Computed values

According to r2SCANh, Ruddlesden-Popper SrLa$_{2}$Al$_{2}$O$_{7}$ has a volume of 12.0 Å³ per atom.